{"compound": "TaO2F", "space_group": "R32", "method": "r²SCAN", "E_f [eV per atom]": -3.27}
{"compound": "Mg20Sb13", "space_group": "P-1", "method": "r2SCAN+rVV10", "K_0 [GPa]": 31}
{"compound": "ordered In0.75Ga0.25N", "space_group": "I-42m", "method": "HSE06+D3", "total magnetic moment per atom [μ_B/atom]": 0.00}
{"compound": "Zn(OH)Cl", "space_group": "P63mc", "method": "r2SCAN+rVV10", "electron effective mass [m₀]": 0.35}